When Ca substituting for Sn in rutile tin dioxide (charge 0, spin 1, about C2v symmetry, nucleus: Sn with 6 O at 2.06 to 2.07 Å, 3.63 Å from the atom with the most spin, mean of 2 alike) is calculated with PBEsol on HSE06 geometries (remark: the isotropic part lacks core polarization), the Fermi contact term of the ¹¹⁹Sn hyperfine interaction is 15.8 MHz and the A_dip(¹¹⁹Sn) (A∥ = A_iso + 2A_dip) is -0.20 MHz. When Li on Ga's site next to Sn on Ga's site in wurtzite GaN (space group P63mc) (charge 0, spin 1/2, about C1 symmetry, nucleus: Sn with 4 N at 2.00 to 2.08 Å, part of the defect, 4.67 Å from the atom with the most spin) is calculated with PBEsol on HSE06 geometries (remark: the isotropic part lacks core polarization), the Fermi contact term of the ¹¹⁹Sn hyperfine interaction is 14.5 MHz and the A_dip(¹¹⁹Sn) (A∥ = A_iso + 2A_dip) is -0.90 MHz.